Computed values

crystal  case  functional  closest Sb···Sb contact within the cluster [Å]  d_min(H_surf) [Å]  total Bader charge of the cluster [e]  Hirshfeld-partitioned net spin moment on the supported cluster [μB]  adhesion energy from a single-point free-cluster reference at the supported geometry (positive if bound) [eV]
a 6-atom Sb cluster on β-Si3N4(10-10) with 4.5 NH2 and 4.5 NH per nm²  lowest heaped or upright form  r²SCAN+rVV10  2.85  3.01  0.04  0.0  0.96